crystal, symmetry, system, method, result
AlInP2, "P3m1, #156", -, DFT-PBEsol, static permittivity 12
Sc2GaIn3N6, Cm, -2% biaxial strain in the (100) plane, DFT-PBEsol, "energy relative to the unstrained cell 10.20 meV/atom; mean in-plane stress, positive in tension -7.251 GPa"
GaAl2Cr6MgAs3, "P-6m2, #187", biaxially strained by -1% in the (0001) plane, DFT-PBE, volume 14 Å³ per atom
SnSiO4, "P21, #4", [001] axis strained uniaxially by +0.75%, MACE-MPA-0 (machine-learned potential), volume 19 Å³ per atom